NaMgSb (P4/nmm) by HSE06@PBE -> calculated min. direct gap 1.747 eV
SiGe3C (Imm2) by r²SCAN -> density of electronic states g(E) within roughly 0.2 eV on either side of the Fermi level 0.030 states/eV per atom
Ca$_4$AgSnN$_2$ (Amm2), uniaxially strained by +1.2% along [001] by r²SCAN -> a 4.947 Å, b-axis lattice constant 3.539 Å, unit-cell edge length c 19.65 Å, ρ 4.005 g/cm^3, average nearest-neighbor distance ⟨d$_{NN}$⟩ 2.489 Å, shortest Ca–X distance (X in the first shell) 2.383 Å
InAlCl6 (C2), +1% uniaxial strain along [100] by PET-MAD-S 1.6+D3(BJ) (machine-learned potential) -> strain energy per atom 0.379 meV per atom, uniaxial stress (tension positive) 0.500 GPa
octahydridosilsesquioxane (Si$_2$O$_3$H$_2$) by DD-RSH-CAM -> calculated min. direct gap 11.29 eV, optical transition energy (median) 17.02 eV
ZnSeO$_4$ (I4$_1$/a) by r²SCAN -> formation energy -0.99 eV per atom; vs lab value: ZnSeO4 (phase not stated): formation enthalpy -674 kJ/mol
MnNi5Fe2 (I4/mmm) by PBEsol -> ρ 8.822 g/cm^3, average nearest-neighbor distance ⟨d$_{NN}$⟩ 2.468 Å, a 3.508 Å, unit-cell edge length c 14.07 Å, average distance from the Fe site to its 12 nearest neighbors 2.475 Å
SnSeO (P3$_1$) by LDA -> m$_e$* 0.27 m_e
AgPbSBr (P4/nmm) by MACE-MPA-0 (machine-learned potential) (remark: doubtful: it includes the strain energy of another functional's geometry) -> formation energy -0.24 eV per atom
PbSnS$_2$ (P4/mmm) by PBEsol -> average volume per atom 24.6 Å^3/atom
ZrAgGa (P6$_3$/mmc) by revTPSS (remark: doubtful: it includes the strain energy of another functional's geometry) -> formation energy -0.37 eV per atom
LiLuS$_2$ (R$\bar{3}$m) by PBEsol (remark: without LO-TO splitting) -> ω$_{max}$(Γ) 291 1/cm
MnFeGe$_2$ (P4/mmm), cell parameters taken from MnFeSi$_2$ by LDA -> magnetic moment 0.06 Bohr magnetons per atom
TiPtIn (P6$_3$/mmc) by LDA -> average volume per atom 16.6 Å^3/atom
Mg3Cd3Se2Te4 (P3m1) by PBEsol (remark: without LO-TO splitting) -> ω$_{max}$(Γ) 299 1/cm
Ta$_2$VO$_6$ (P4$_2$/mnm), +2% (001) biaxial strain by HSE06 (remark: not the ground state) -> calculated band gap E$_g$ 1.13 eV